Calculated properties

Compound & Symmetry & Case & observed & Theory & Remark & Result \\
\hline
monoclinic zirconia & P2$_1$/c, monoclinic & ruthenium replacing zirconium, 25% Ru doping & - & HSE & - & unit-cell parameter a 5.115 angstrom; length of lattice vector b 5.075 angstrom; c lattice constant 5.339 angstrom; doped-site bond distance d$_{avg}$, averaged over the 7 nearest neighbours 2.150 angstrom; relative variation of the volume per atom -2.171 % \\
SrTe & P63/mmc & (11-20) surface, 11.5 Å film & - & vdW-DF2 & - & IP 4.47 eV \\
tetragonal RuCuAl$_4$ & P4/mmm, tetragonal & - & - & GGA-PBEsol & - & density of states within about 0.4 eV of the Fermi energy 0.483 states/eV per atom \\
hexagonal Co$_2$Pd & P-62m, hexagonal & (10-10) face, 11.7 Å thick layer & - & GGA-PBEsol & - & specific surface energy 2.30 J m⁻² \\
monoclinic LiHfZrN$_3$ & C2/m, monoclinic & - & - & PET-OMat-S (machine-learned potential) & - & E$_{form}$ -1.56 eV per atom \\
tetragonal uranium oxytelluride (UOTe) & P4/nmm, tetragonal & - & ordered moment = 2 μB (PbFCl type, for U) & OFR2 & - & largest on-site spin moment 2.001 Bohr magnetons \\
monoclinic Mn$_2$TiSe$_4$ & Cm, monoclinic & - & - & PET-OMat-S (machine-learned potential) & - & volume per atom 20.0 Å3/atom \\
Cu3PSSe3 & Cm & Bi substituting for Se (site 1 of 2), 1 in 12 & - & HSE & - & computed largest energy gap near the Fermi level 0.245 eV; computed highest occupied to lowest unoccupied eigenvalue gap 0.000 eV \\
monoclinic Zr$_2$AuAl$_2$ & C2/m, monoclinic & gallium replacing gold, 1/6 substitution & - & r2SCAN+D3(BJ)-ATM & - & density of states within about 0.4 eV of the Fermi energy 0.541 states/eV per atom \\
triclinic HgPF$_6$Br & P1, triclinic & - & - & PET-MAD-S 1.6+D3(BJ) (machine-learned potential) & - & volume per atom 15.7 Å3/atom \\
cubic Ti$_6$Ru$_7$Al$_{16}$ & Fm-3m, cubic & neutral vacant ruthenium site (site 2 of 2), 29-atom supercell, referenced to the pure elements & - & r²SCAN & - & energy of formation 2.22 eV \\
orthorhombic ordered Ta$_{0.5}$Nb$_{0.5}$Mo & Pmmm, orthorhombic & - & - & GGA-PBEsol & - & density of states within about 0.4 eV of the Fermi energy 0.697 states/eV per atom \\
cubic Ra$_2$Sn & Fm-3m, cubic & neutral tin on the radium site, simulation box of 24 atoms & - & MS-PBEl & - & computed highest occupied to lowest unoccupied eigenvalue gap 0.150 eV \\
tetragonal TiNi$_4$ & I4/m, tetragonal & - & - & DFT-LDA & doubtful: it includes the strain energy of another functional's geometry & E$_{form}$ -0.33 eV per atom \\
trigonal ordered In$_{0.75}$Ga$_{0.25}$Se & P3m1, trigonal & lead replacing gallium, 1/4 substitution & - & HSE & doubtful & total spin magnetic moment of the cell 0.467 Bohr magnetons; largest on-site spin moment 0.072 Bohr magnetons \\
tetragonal Y$_7$TaIr$_6$Au$_2$ & I4/mmm, tetragonal & middle pair & - & GGA-PBEsol & - & density of states within about 0.4 eV of the Fermi energy 0.607 states/eV per atom \\
hexagonal Zr$_5$InPb$_3$ & P6$_3$/mcm, hexagonal & cadmium replacing indium, 1/4 substitution & - & DFT-LDA & - & density of states within about 0.4 eV of the Fermi energy 0.730 states/eV per atom \\
CaInO2Cl & C2/m & (100) surface, 21.6 Å film & - & HSE & - & electron affinity (EA) 3.86 eV \\
rhombohedral barium bismuthate & - & yttrium replacing barium, 1/6 substitution & - & HSE & - & computed largest energy gap near the Fermi level 0.676 eV; computed highest occupied to lowest unoccupied eigenvalue gap 0.000 eV \\
In3AlAs4 & Pm & Ge substituting for Al (site 1 of 2), 1 in 4 & - & GGA-PBEsol & - & computed highest occupied to lowest unoccupied eigenvalue gap 0.000 eV \\
monoclinic Cu$_6$V$_2$S$_4$TeSe$_3$ & Cm, monoclinic & - & - & GGA-PBEsol & - & m$_h$* (harmonic average over directions) 0.521 m_e; alloy formation enthalpy from the Cmm2 parent compounds Cu$_3$VS$_2$Te$_2$ and Cu$_3$VS$_2$Se$_2$ -0.031 meV atom⁻¹ \\
tetragonal Cd$_2$GeSe$_4$ & I-42m, tetragonal & neutral vacant selenium site, simulation box of 35 atoms & - & GGA-PBEsol & - & computed largest energy gap near the Fermi level 1.367 eV; computed highest occupied to lowest unoccupied eigenvalue gap 1.367 eV \\
trigonal ditungsten carbide (W$_2$C) & P-31m, trigonal & selenium replacing carbon (site 1 of 2), 1/9 substitution & - & r²SCAN & - & density of states within about 0.4 eV of the Fermi energy 0.499 states/eV per atom \\
orthorhombic CdZn$_4$Se$_3$Te$_2$ & Imm2, orthorhombic & - & - & GGA-PBEsol & doubtful & average high-frequency dielectric constant 8.615; static refractive index n(0) averaged over directions 2.935 \\